PET-OMat-S (machine-learned potential) predicts that substitutional Cr on the Al site in Mn2AlB2 MAB phase (space group Cmmm, No. 65) (1 in 5) has a ΔE_sub of 1.0 eV. hybrid DFT (HSE06) predicts that substitutional Sb on the Hg site in Li2HgBr4 (space group P-42m, No. 111) (1 in 4) (remark: doubtful: it includes the strain energy of another functional's geometry) has a ΔE_sub of 2.0 eV. DFT (r2SCAN) predicts that substitutional Ga on the In site (next to 4 P) in In3Al3P5Sb (space group Pm, No. 6) (1 in 6) has a ΔE_sub of -0.1 eV. hybrid DFT (HSE06) predicts that substitutional Cu on the Ag site in Cs4Au3Ag (space group Pmm2, No. 25) (1 in 4) (remark: doubtful: it includes the strain energy of another functional's geometry) has a ΔE_sub of 0.5 eV. GAM gives substitutional Te on the Cu site in SrCu2O2 (space group I4_1/amd, No. 141) (1 in 12) (remark: doubtful: it includes the strain energy of another functional's geometry) a ΔE_sub of 0.7 eV. BEEF-vdW predicts that substitutional vanadium on the Ti site in Ti2C (space group I4_1/amd, No. 141) (1 in 16) has a ΔE_sub of 0.5 eV. PET-MAD-S 1.6 (machine-learned potential) gives substitutional Ga on the Sn site in SrMgAlSn2 (space group I-4m2, No. 119) (1 in 10) a ΔE_sub of -0.1 eV. hybrid DFT (HSE06) predicts that substitutional Au on the Ni site in Mg2Ni3B (space group R-3m, No. 166) (1 in 12) has a ΔE_sub of 0.2 eV. DFT (LDA) gives substitutional As on the Se site in Pd2SeS3 (space group P2_1, No. 4) (1 in 4) (remark: doubtful: it includes the strain energy of another functional's geometry) a ΔE_sub of -0.4 eV. rVV10 gives substitutional Fe on the Ni site in Ni2PTe2 (space group P6_3/mmc, No. 194) (1 in 12) a ΔE_sub of 0.2 eV. DFT-PBEsol gives substitutional Si on the Al site in Ag2TlAlS4 (space group I-4, No. 82) (1 in 4) a ΔE_sub of 1.4 eV. DFT-PBEsol predicts that substitutional Hf on the Ca site (site 2 of 3) in SrCa5Mg4 (space group P4/mmm, No. 123) (1 in 20) has a ΔE_sub of 1.8 eV.